fluorite calcium fluoride, boron interstitial (B_i)
functional: DD-RSH-CAM
nearest-neighbor B-F distance (charge state +3): 1.36 Å
nearest-neighbor B-F distance (charge state +1): 1.40 Å
nearest-neighbor B-F distance (charge state 0): 1.42 Å
nearest-neighbor B-F distance (charge state -1): 1.45 Å
nearest-neighbor B-Ca distance (charge state -3): 2.33 Å